Calculated properties

| crystal | symmetry | case | theory | remark | result |
|---|---|---|---|---|---|
| initially unpassivated GaAs(110) with chlorine adsorbed to an areal density of 13.3 atoms/nm² | - | reaction HCl(g) → Cl(surface) + 1/2 H2(g), cell area 1.35 nm² | r²SCAN+rVV10 | this method missed its lab check on metals; a rebuilt layer, which a real surface needn't reach | avg. reaction energy, zero to current coverage -0.70 eV |
| clean monoclinic ZrO₂(1̄11) surface | - | reacted CF2 (split into CF (on O and Zr) and F (on Zr)), surface coverage 0.75 nm⁻² | r²SCAN on r²SCAN+rVV10 geometries | other products may be lower | vacuum-level shift upon adsorption (vs. the adsorbate-free surface) 0.35 eV |
| a-Si₃N₄ surface (4.3 NH₂ nm⁻², 4.3 NH nm⁻²) | - | band of the antisymmetric Hf-Cl stretch of Cl bonded to Hf (mixed with the Hf-N stretch of NH2 bonded to Hf and Si; one mode per cell) at the reacting site after the step N-H* + HfCl4 → N-HfCl3* + HCl, simulation cell of 1.2 nm² | DFT-PBEsol | not checked against measurements; one small patch, and a learned potential made the glass; the product may have lower forms; less sure, as it couples to atoms that were held; rough, from few k-points | IR intensity per cell summed over both in-plane directions 48 km/mol |
| thermal ALD of ZrSi2 on Si-terminated ZrSi2(021) (axes c < a < b) from Zr(CH3)2Cp2, then SiH3CH3 | - | doses: 10 Pa for 2 s then 100 Pa for 10 s, with 5 s purges | a mean-field microkinetic model on r²SCAN+rVV10//rev-vdW-DF2 (worse than guessing on published processes) | this model missed its lab check; the model has no sink for the precursor's carbon, so any that stays limits growth; no growth of ZrSi2, with solid C favoured; that may be false, as this functional puts deposition too far uphill | net number of Si atoms deposited per unit area per cycle at 300 °C 0.00 atoms/nm²; net number of Zr atoms deposited per unit area per cycle at 300 °C 0.00 atoms/nm²; net number of Si atoms deposited per unit area per cycle at 400 °C 0.00 atoms/nm²; net number of Zr atoms deposited per unit area per cycle at 400 °C 0.00 atoms/nm² |
| CCHCHCHCC* → CCHCHCHC* + C* step on the Si-terminated (210) surface of TiSi (axes b < c < a) | - | - | harmonic transition-state theory on optB88-vdW//rev-vdW-DF2 | the same calculation in rev-vdW-DF2 missed its lab check on barriers; the surface itself rearranges | log10 of the reverse rate coefficient in s⁻¹ per surface site at 300 °C, for unit coverages of the reacting species 7.7 |
| α-cristobalite SiO₂(101) surface with a single-silanol density of 4.9 nm⁻² | - | reaction O-Mn(iPr-amd)* + NH3 → O-Mn(NH2)* + HiPr-amd (co-reactant's ligand exchange; following O-H* + Mn(iPr-amd)2 → O-Mn(iPr-amd)* + HiPr-amd; the grafted Mn is bonded to one O and one OH of the surface; iPr-amd = N,N'-diisopropylacetamidinato), surface supercell of 1.63 nm² | ωB97M-V//r²SCAN+rVV10 | not checked against measurements; includes a rearrangement after desorption; other bonds change too | desorption energy of the gaseous product -0.09 eV |
| cubic purple plague | Fm3̄m, No. 225 | Zn dopant on an Al site (Zn_Al) | optB86b-vdW on r²SCAN geometries | not checked against measurements | Zn impurity formation energy, referenced to bulk Zn and bulk Al 0.43 eV |
| Nb-doped 2H-MoS₂ (P63/mmc) with 3.12% of Mo sites substituted (5.8×10²⁰ cm⁻³) | - | layered bulk, neutral dopants in a periodic supercell, undoped r2SCAN+rVV10 lattice parameters, without SOC | HSE06 on r²SCAN+rVV10 geometries | this method missed its lab check | calculated ΔEg on doping (host-like band edges) -0.089 eV |
| hexagonal lanthana | - | Al dopant on a La site adjacent to a Sr dopant on a La site (Al_La–Sr_La), charge 0, spin 1/2, about C1 symmetry, nucleus: O with 4 La at 2.38 to 2.47 Å, 2.91 Å from the atom with the most spin | DFT-HSE06 | a lower, rearranged state exists | ¹⁷O HFC principal value Aii (lowest in magnitude) 1.34 MHz; principal component of A(¹⁷O) with the second-largest magnitude 1.40 MHz; ¹⁷O HFC principal value Aii (greatest in magnitude) -15.1 MHz; core contribution to the ¹⁷O Fermi contact term 4.56 MHz |
| amorphous In-Zn-O with In:Zn = 2:1 | - | O atom (bonded to 3 In and 1 Zn; 2.66 Å from the defect) at an O vacancy (charge +2; the missing O was bonded to 1 In and 3 Zn; nearest metals Zn at 1.9 Å, Zn at 2.3 Å, Zn at 2.4 Å, In at 2.5 Å and In at 3.3 Å) | DFT-r2SCAN | not checked against measurements; a learned potential made the glass; without the cell's charged background, about 0.2 eV higher per unit of positive charge; with the core hole its sign may differ | initial-state ΔBE(O 1s) vs. the O mean in the defect-free film 0.45 eV; O 1s BE shift (initial state only, same atom, defective minus pristine) 0.23 eV |
| AlN(0001) with 3/4 ML of F (1 ML = one per top-layer Al atom) | - | surface Al atom (bonded to F and 3 N; 1.7 Å below the adsorbate-free surface's top heavy atom; one of 3 alike) beside intact adsorbed aniline, surface coverage 1.00 nm⁻² | HSE06 ΔSCF on r²SCAN+rVV10 geometries | its lab check passed, but had no case like this; the slab has an unscreened polarization field; the slab's own field lowers the top's lines by roughly 0.55 eV against the substrate's; a bond of the surface opens | aluminum 2p3/2 core-electron binding energy shift (ΔCEBE) from the same level in the substrate -0.33 eV |
| monoclinic gallium(III) oxide | - | Be dopant on a Ga site adjacent to a Li dopant on a Ga site (Be_Ga–Li_Ga), lowest-energy structure taken separately for each charge | DFT-HSE06 | not checked against measurements | ΔV_rel (q = -2, EF = EV) -2.5 Å^3; relaxation volume in charge state -2 with the Fermi level at the conduction band minimum -17.3 Å^3 |
| the aqueous cleavage of the Si-Ge bond of SiH(OH)2-GeH3 (a cluster model of SiGe) by F⁻ with NH4⁺ | - | 3 further explicit waters, etchant at 1 mol/L, its parts already together, associative path | ωB97M-V/SMD//B3LYP-D4 | this method missed its lab check | product-complex free energy at 25 °C, referenced to the free reactants -79.5 kJ mol⁻¹ |
| alpha-aluminum oxide | - | Ni interstitial defect (Niᵢ), total magnetic moment 2 μB for q = +2 and 1 μB for q = +1 | DFT-HSE06 | from an extrapolated curve; such barriers missed their lab check, and real ones can be far lower | ΔEb for electron capture, q = +2 (classical, from potential energy curves along the configuration coordinate) 0.82 eV |
| aqueous conversion of [Sb(C2H4NO2)2(OH)(H2O)] (pentagonal pyramidal, singlet, ligand bound by 2 amine N and 2 carboxyl O) to [Sb(C2H4NO2)2(OH)] (square pyramidal, singlet, ligand bound by 2 amine N and 2 carboxyl O) | - | balanced by liquid water; ligand, in any protonation state: glycinate | ωB97M-V/SMD//B3LYP-D4 with 12 explicit outer waters and a learned potential's vibrations | not checked against measurements; unsure by about 10 kJ/mol | ΔG° at 25 °C 21.0 kJ mol⁻¹ |
| crystalline ScF₃ | Pm-3m | etch reaction ScF3(s) + 2 PEt3(g) → ScF3(PEt3)2(g) | RPBE//r²SCAN+rVV10 | only r2SCAN+rVV10 has a lab check's verdict | ΔE_rxn per atom removed (overall reaction) 0.93 eV |